Simulation summary

* amorphous GaZnO_x (Ga/Zn = 1/5), Zn atom (bonded to 3 O and 1 H; to 4 O without the defect; 1.90 Å from the defect) at an O vacancy holding two H (charge +2; as one H on metal and a hydroxyl; the missing O was bonded to 2 Ga and 1 Zn; nearest metals Ga at 1.7 Å, Zn at 2.0 Å, Ga at 2.9 Å, Zn at 3.0 Å and Ga at 3.3 Å): r2SCAN meta-GGA (remark: not checked against measurements; a learned potential made the glass; without the cell's charged background, about 0.2 eV higher per unit of positive charge; with the core hole its sign may differ) initial-state Zn 1s binding-energy shift (relative to its element's mean in the defect-free film) 0.92 eV, initial-state Zn 1s binding-energy shift (relative to the same atom without the defect) 0.72 eV